DFT results

We ran r2SCAN+rVV10 on tris(dimethylamino)silane adsorbed on a full inhibitor layer of butanethiol (bound by BuSH → C4H9S* + ½ H2; 6.1 per nm²) on bare Cu(111) surface (1.48 nm² cell) and found that its shortest distance from the molecule's Si to an inhibitor's H is 3.07 Å, its height of the precursor's Si above the undisturbed layer's top heavy atom is 3.0 Å and its net Bader charge of the adsorbed molecule is 0.01 e.